Calculated properties

crystal	symmetry	case	theory	CBM depth below vacuum [eV]
ordered Hg0.5Cd0.5Te	Cm, No. 8	(010) face, top layer HgCdTe2, then HgCdTe2, from the bulk band edges	r²SCAN+rVV10	4.86
ordered Mg0.25Cd0.75O	P-43m, No. 215	(110) face, top layer O, then 2 Cd, from the bulk band edges	r2SCAN meta-GGA	5.18
ordered MgSiAs0.5P1.5	C2, No. 5	(100) face, top layer a half-occupied layer of AsP, then MgSi, from the bulk band edges	HSE06 hybrid DFT	4.12
Sc3SbO7	C2221, No. 20	(001) face, top layer Sc2O3, then 2 O, from the bulk band edges	HSE06 hybrid DFT	0.73
monoclinic wolframite NbScO4	-	(001) face, top layer O, then O and ScNb, from the bulk band edges	r2SCAN meta-GGA	3.43
CoSnB2O6	R-3, No. 148	(01-12) face, top layer a half-occupied layer of O, then a half-occupied layer of B2O2, a half-occupied layer of O and CoSn, from the bulk band edges	r²SCAN+U	4.17
VBeLa3S7	P63, No. 173	(11-20) face, top layer La, then LaS2, from the bulk band edges	HSE06 hybrid DFT	3.24
Sr3MgTa2O9	P-3m1	(10-10) surface, ending in half a plane of SrMgO over 2 O, from the bulk band edges	r2SCAN meta-GGA	1.24
chondrodite (Mg5Si2O8F2)	-	(100) face, top layer Mg, then F, from the bulk band edges	HSE06 hybrid DFT	0.27
BaP10	Cmc21, No. 36	(110) face, top layer P, then P and P, from the bulk band edges	HSE06 hybrid DFT	3.48
C6H2Cl4InN2S4	Cmcm, No. 63	(001) face, top layer 0.5 Cl (out of S2Cl), then a half-occupied layer of InCl2, N, S2Cl0.5 (out of S2Cl), 2 C, C2H2, 2 C and S2Cl, from the bulk band edges	r²SCAN+rVV10	6.12
AgAlTe2	I-42d	(110) surface, ending in Te over AgAl, from the bulk band edges	r²SCAN+rVV10	3.67